First-principles data

1. Zr4InC2Sb (P-6m2): r²SCAN interband ε2 (3 eV) 11, interband ε2 (5 eV) 11
2. RhCeNaH6 (F-43m, #216): r²SCAN interband ε2 (0.5 eV) 20, interband ε2 (0.75 eV) 5.0, interband ε2 (1 eV) 8.9, interband ε2 (1.25 eV) 5.6, interband ε2 (1.5 eV) 3.5, interband ε2 (2 eV) 2.7
3. IrSc3Ge3 (Cmcm, #63): r²SCAN interband ε2 (3 eV) 13, interband ε2 (5 eV) 12
4. AuAgBa2 (P2_1/m, #11): r²SCAN interband ε2 (0.5 eV) 51, interband ε2 (0.75 eV) 38, interband ε2 (1 eV) 29, interband ε2 (1.25 eV) 20, interband ε2 (1.5 eV) 14, interband ε2 (2 eV) 9.0